DFT results

Q: What does rev-vdW-DF2 give for CHC(ads) → C2(ads) + H(ads) on Si-terminated NbSi2(10-12) (remark: not checked against measurements)?
A: The reaction energy with each species adsorbed separately is 0.69 eV.

Task: estimate the RPBE//rev-vdW-DF2 result for the reaction CHNC(CH3)NC* → CH3C(N)NC* + CH* on Ir(111) (remark: not checked against measurements).
Answer: reaction energy with each species adsorbed separately 0.17 eV

Task: estimate the r²SCAN+rVV10//rev-vdW-DF2 result for the dissociation of adsorbed BCl2 into adsorbed BCl and Cl on B-precovered Mo(110) (23.2 B atoms per nm²) (1.12 nm² of surface per periodic cell) (remark: not checked against measurements).
Answer: reaction energy with each species adsorbed separately -0.85 eV

Task: estimate the rev-vdW-DF2 result for the C2H6* → C2H5* + H* step on the Ni-terminated δ-Ni2Si(100) slab (axes b < a < c) (remark: not checked against measurements).
Answer: reaction energy with each species adsorbed separately 0.28 eV